Simulation summary

crystal & space group & method & result \\
\hline
InZnAg2Mg & P3m1, trigonal & DFT (r2SCAN) & real part of the dielectric function at 633 nm 5.3; imaginary part of the dielectric function at 633 nm 31 \\
C7H7NO6Zn & C2/c, monoclinic & r²SCAN+rVV10 shifted to the HSE06 gap & long-wavelength refractive index 1.72; ε_∞ 2.97; refractive index at 589 nm 1.75; static electronic birefringence 0.317; double refraction for 589 nm light 0.343; Abbe number 33 \\
Al2Cu8Si & C2/m, monoclinic & DFT (r2SCAN) & formation energy per atom -0.14 eV/atom \\
NiMgAs & P4/nmm, tetragonal & DFT (r2SCAN) & L* (CIELAB colour) 64; a* coordinate in CIELAB color space -4; CIELAB yellow-blue coordinate b* -4; C* (CIELAB color) 5 \\
Cr2MnNiO6 & R3, rhombohedral & r²SCAN+U & VB effective density of states at 300 K 1.5e+21 cm^-3; energy separation to the next valence band of the same spin 0.01 eV; ΔE to VB top of opposite spin 0.75 eV \\
BaB2F8 & R-3m, rhombohedral & DFT (r2SCAN) & average Bader volume of Ba 23.2 Å³; average Bader volume of B 1.0 Å³; average Bader volume of F 14.1 Å³ \\
NiNa2Br4 & Cmmm, orthorhombic & r²SCAN+U+rVV10 & electron occupation of the 3d subshell per nickel atom 8.3; normalized first moment of the occupied Ni 3d projected density of states about the VBM -3.23 eV; electron occupation of the 4p subshell per bromine atom 5.6; normalized first moment of the occupied Br 4p projected density of states about the VBM -1.43 eV \\
Ti3NbMo & C2/m & DFT (r2SCAN) & Ti 3d partial density of states at the Fermi level per eV per Ti atom 1.13; Nb 4d partial density of states at the Fermi level per eV per Nb atom 0.83; Mo 4d partial density of states at the Fermi level per eV per Mo atom 0.61 \\
CrAgF5 & C2/m, monoclinic & r²SCAN+U & magnetic moment per atom 0.00 μB per atom \\
Mn3MgCuO8 & C2/m, monoclinic & r²SCAN+U & average Bader volume of Cu 9.9 Å³; average Bader volume of Mg 4.5 Å³; average Bader volume of Mn 6.8 Å³; average Bader volume of O 13.5 Å³ \\
PuLi5Se4 & Immm, orthorhombic & DFT (r2SCAN) & size of the spin moment per plutonium atom with spin-orbit interaction included 4.61 Bohr magnetons \\
BeCu2GeS4 & I-42m, tetragonal & DFT (r2SCAN) & closest Be–S contact distance 2.14 Å; closest Ge–S contact distance 2.26 Å; closest Cu–S contact distance 2.27 Å \\
CuRh2Ti3 & P4/mmm, tetragonal & DFT (r2SCAN) & worst-axis resistivity scaling figure of merit ρ_0 × λ 59.8 ×10⁻¹⁶ Ω m² \\
Mo2PtC & P-3m1 & DFT (r2SCAN) & electron occupation of the 4d subshell per molybdenum atom 5.1; normalized first moment of the occupied Mo 4d projected density of states about E_F -3.63 eV; electron occupation of the 5d subshell per platinum atom 8.8; normalized first moment of the occupied Pt 5d projected density of states about E_F -3.96 eV; electron occupation of the 2p subshell per carbon atom 3.1; normalized first moment of the occupied C 2p projected density of states about E_F -5.60 eV \\
YbRe2O8 & P-3m1 & r²SCAN+rVV10 & E_hull 16 meV per atom; cohesive energy 5.91 eV/atom; volumetric mass density 6.75 g/cm3; SOC-corrected formation energy -2.165 eV/atom \\
Sn4IrNiCa2 & Amm2, orthorhombic & DFT (r2SCAN) & second-order elastic constant C11 113 GPa; second-order elastic constant C12 82.0 GPa; second-order elastic constant C13 38.0 GPa; second-order elastic constant C22 143 GPa; second-order elastic constant C23 41.3 GPa; second-order elastic constant C33 98.2 GPa \\